First-principles data

- amorphous InGaZnO4, O atom (bonded to 1 In and 2 Ga; 3.95 Å from the defect) at an O vacancy holding two H (charge 0; as two H on metals; the missing O was bonded to 1 In, 1 Ga and 1 Zn; nearest metals Ga at 1.9 Å, Zn at 2.3 Å, In at 2.5 Å, Ga at 2.8 Å and Ga at 3.1 Å): HSE06 on r²SCAN geometries (remark: such values missed their lab check; a learned potential made the glass; includes a lasting rearrangement of the glass) oxygen-17 quadrupolar coupling C_Q 4.40 MHz
- a-InGaZnO (In:Ga:Zn = 3:2:1), O atom (bonded to 3 In and 1 Zn at 1.94 to 2.23 Å), pristine structure from quench run 1: r²SCAN (remark: such values missed their lab check; a learned potential made the glass) oxygen-17 quadrupolar coupling C_Q 3.19 MHz, asymmetry parameter η of the electric field gradient tensor 0.19
- a-InGaZnO (In:Ga:Zn = 2:1:1), O atom (bonded to 1 In, 1 Ga and 1 Zn; 3.01 Å from the defect) at an O vacancy holding one H (charge -1; as H on metal; the missing O was bonded to 1 In, 1 Ga and 1 Zn; nearest metals Zn at 1.9 Å, In at 2.2 Å, Ga at 2.4 Å, Ga at 3.0 Å and Ga at 3.4 Å): LAK on r²SCAN geometries (remark: such values missed their lab check; a learned potential made the glass; metals trap two of the electrons, and in HSE06 such forms are almost never as stable as charge +1; includes a lasting rearrangement of the glass) oxygen-17 quadrupolar coupling C_Q 3.72 MHz